Compound  Space group  System  experiment  Method  Remark  Result
zinc mercury oxide (ZnHgO2)  #15  -  -  HSE06 hybrid DFT  -  calculated band gap 2.48 eV
Ag5In intermetallic  #189  -  -  DFT (PBEsol)  -  elastic constant C33 179.1 GPa; elastic constant C44 24.60 GPa; Drude plasma energy (mean over directions) 7.615 eV; Drude plasma energy (in the basal plane) 7.070 eV; Drude plasma energy (along c) 8.600 eV; resistivity times mean free path, ρλ (mean over directions) 10.69 10⁻¹⁶ Ω m²
CdHgSTe  Pmm2  +0.8% biaxial strain in the (001) plane  -  HSE06 hybrid DFT  -  calculated smallest direct gap 0.333 eV
MgPb3Sn2Se6  P3m1  -  -  rSCAN  doubtful: the gap is so narrow that the bands may be inverted  mean electron mass 0.23 electron masses
O1 S1 Zn2  #8  -  -  SevenNet-l3i5 (machine-learned potential)  without LO-TO splitting  top optical phonon 451 cm⁻¹
antiperovskite Gd3AlC  -  biaxial ε∥ = -1.2%, (001) plane  -  HSEsol  without LO-TO splitting  top optical phonon 275 cm⁻¹
Cd3 Se2 Te2 Zn1  #38  -  -  PET-OMAD-S (machine-learned potential)  -  bulk modulus 47 GPa
MgTiCuZn intermetallic  #216  -  -  HSE06 hybrid DFT  doubtful: it includes the strain energy of another functional's geometry  energy of formation -0.07 eV per atom
Pd4Ga intermetallic  #65  cell parameters taken from Pd4Si  -  HSE06 hybrid DFT  without LO-TO splitting  top optical phonon 264 cm⁻¹
sodium lead sulfide (Na2Pb2S3)  #12  uniaxial strain ε = +1.5% along [001]  -  r2SCAN+rVV10+SOC  -  energy relative to the unstrained cell 0.497 meV/atom; uniaxial stress, positive in tension 0.387 GPa
As1 O5 Ta1  #129  cell parameters taken from TaPO5  -  HISS+SOC  -  calculated smallest direct gap 7.253 eV
calcium scandium niobium oxide (Ca2ScNbO6)  #225  -  -  BEEF-vdW  -  mean electron mass 0.63 electron masses
cadmoselite (CdSe)  -  uniaxial strain ε = -1.5% along [11-20]  -  bond-order (force field)  -  energy relative to the unstrained cell 1.216 meV/atom; uniaxial stress, positive in tension -0.965 GPa
TaPt2S3Te3  Cm  -  -  r2SCAN+D3(BJ)  -  mean distance from Te to its 3 nearest neighbours 2.742 Å
BiInO3  Pna21  +1.2% biaxial strain in the (001) plane  -  DFT (PBEsol)  -  energy relative to the unstrained cell 2.315 meV/atom; mean in-plane stress, positive in tension 2.219 GPa
BaGa2 intermetallic  #227  -  -  DFT (PBEsol)  -  density of states within about 0.2 eV of the Fermi level 0.573 states/eV per atom; shear modulus (Hill average) 33.57 GPa; Young's modulus (Hill average) 80.83 GPa; elastic constant C11 92.32 GPa; elastic constant C12 22.08 GPa; elastic constant C44 32.58 GPa
thorium thallium indium fluoride (ThTlInF6)  #174  -  -  DD-r2SCANH  -  calculated band gap 4.45 eV
Po1 Rb2  #139  -  -  DFT (PBEsol)  -  highest zone-centre vibration of the computed cell 85.28 cm⁻¹
monoclinic wolframite-type CuWO4  #13  biaxial ε∥ = +1%, (010) plane  -  PET-OMat-S (machine-learned potential)  not the ground state  lowest optical phonon at the zone centre (negative if imaginary) 86.91 cm⁻¹
La1 O6 P1 Zr1  #149  -  -  r2SCAN+D3(BJ)-ATM  -  energy of formation -3.10 eV per atom
InN  P-6m2  -  InN (P63mc): formation enthalpy = -4.2 kcal/mol (298 K)  r2SCAN+rVV10  -  energy of formation 0.40 eV per atom
potassium calcium magnesium arsenide (K2CaMgAs2)  #115  -  -  vdW-DF3-opt1  -  lowest optical phonon at the zone centre (negative if imaginary) 79.84 cm⁻¹
lanthanum indium sulfide (LaInS2)  #166  -  -  TM  -  hole mass (harmonic mean over directions) 0.381 m_e
Be2 S1 Se3 Zn2  #8  -  -  r2SCAN meta-GGA  -  calculated smallest direct gap 3.073 eV